r2SCAN gives triclinic AlGaMgSeS₂Te (space group P1, triclinic) a static ε_r of 8.3.